* BaO₆Sc₂Sn in P4/mmm: PBEsol average volume per atom 13 Å^3/atom
* MoP₂Re in P6₃/mmc: PBEsol average volume per atom 14 Å^3/atom